Computed values

## Ga2SnI6 in R3
r2SCAN+D3(BJ) results
formation energy: -0.79 eV/atom

## Sc₂SnSe₂S₂ in Cm, no. 8
DFT-LDA results
formation energy: -1.45 eV/atom

## Ta3In in Pm-3n
PET-OMAD-S (machine-learned potential) results
formation energy: 0.08 eV/atom

## BaZn2GeSn in I4mm
GGA-PBEsol results
formation energy: -0.41 eV/atom

## Sr₂Fe₂MnCoSi₄ in C222, no. 21
optPBE-vdW results
remark: doubtful: it includes the strain energy of another functional's geometry
formation energy: -0.37 eV/atom

## Rh₂PtIn in I4/mmm, no. 139
DFT-LDA results
formation energy: -0.21 eV/atom

## TaTiN2 in Pmc21
OFR2 results
formation energy: -1.22 eV/atom

## KNa2As in Pmmn
GGA-PBEsol results
formation energy: -0.36 eV/atom

## Hg2SiSe3S in P1
r²SCAN results
formation energy: -0.40 eV/atom

## CaMn₂Bi₂ in P2₁/m, no. 11
PET-OMat-S (machine-learned potential) results
remark: not the ground state
formation energy: -0.07 eV/atom

## MgPb₂SnS₄ in P2/m, no. 10
HSE results
formation energy: -0.71 eV/atom

## ZrSnO₄ in I4₁md, no. 109
HSE results
formation energy: -2.58 eV/atom

## Sr4Sc4InGa3 in I4mm
r²SCAN results
formation energy: -0.47 eV/atom

## ordered Hf₀.₅Zr₀.₅Re₂ in F-43m, no. 216
TPSS results
formation energy: -0.33 eV/atom

## Ca2Zn4Al3Ga in C222
r²SCAN results
formation energy: -0.35 eV/atom

## MgYAu₂ in Fm-3m, no. 225
DFT-LDA results
formation energy: -0.81 eV/atom